First-principles data

1. Ta(110) (clean surface), reacted hexafluorobutadiene (split into 4 × F (on Ta) and C4F2 (on Ta)), adsorbed at an areal density of 0.81/nm²: r2SCAN on r2SCAN+rVV10 geometries (remark: other products may be lower) work function after adsorption 5.00 eV
2. Al(111) (clean surface), adsorbed product of the step AlMe2(OiPr) → AlMe(OiPr)* + Me*, adsorbed at an areal density of 0.91/nm²: r2SCAN on r2SCAN+rVV10 geometries (remark: the product may have lower forms) work function after adsorption 3.59 eV
3. Ir(111)-(2×2)-O (θ = 1/4, fcc sites), intact adsorbed GeCl4, adsorbed at an areal density of 0.98/nm²: r2SCAN on r2SCAN+rVV10 geometries (remark: at best metastable, as a reacted form is lower) work function after adsorption 6.15 eV
4. bare (010) surface of NiSi (space group Pnma, b < a and b < c), intact adsorbed SiMe2Cl2, adsorbed at an areal density of 0.89/nm²: r2SCAN on r2SCAN+rVV10 geometries (remark: the thin slab distorts; the surface is metastable, as it has a lower form; at best metastable, as a reacted form is lower) work function after adsorption 3.59 eV
5. W(110) (clean surface), reacted InCl3 (split into In (on W) and 3 × Cl (on W)), adsorbed at an areal density of 0.88/nm²: r2SCAN on r2SCAN+rVV10 geometries (remark: other products may be lower) work function after adsorption 4.44 eV
6. Au(111) (clean surface), adsorbed product of the step AlMe3 → AlMe2* + Me*, adsorbed at an areal density of 0.86/nm²: r2SCAN on r2SCAN+rVV10 geometries (remark: the real surface's full reconstruction is left out; the product may have lower forms) work function after adsorption 4.89 eV
7. Cu(111) (clean surface), adsorbed product of the step SiH2Cl* → SiH2* + Cl* (earlier: SiH2Cl2 dissociates at its bond to Cl), adsorbed at an areal density of 1.14/nm²: r2SCAN on r2SCAN+rVV10 geometries (remark: the product may have lower forms) work function after adsorption 4.94 eV